Formula; Space group; Method; Volume per atom [Å^3/atom]
Ir2FeSn; I4/mmm; DFT (r2SCAN); 15.2